{"compound": "Zr5Si3N", "space_group": "P63/mcm", "method": "r2SCAN meta-GGA", "median-to-maximum ratio of the plasma frequencies along the three principal axes": 0.65, "planar-surface αs [%]": 50, "daylight transmittance at a film thickness of 10 nm [%]": 24, "−ε′/ε″ (633 nm)": 0.00, "reflectance R at λ = 633 nm [%]": 48, "633 nm reflectivity contrast between light polarizations [points]": 3}